Task: estimate the r2SCAN+rVV10 result for a shorted capacitor of wurtzite Al0.86Sc0.14N (0001) between Ta-ended TaN(111) electrodes (8 cation planes thick, ordered alloy with zigzag chains of the rarer cation, rock-salt TaN strained to fit the film, abrupt single-domain model) (remark: not checked against measurements; an electrode reconstructed).
Answer: P<sub>z</sub>(film center)/P<sub>z</sub>(bulk) 100 %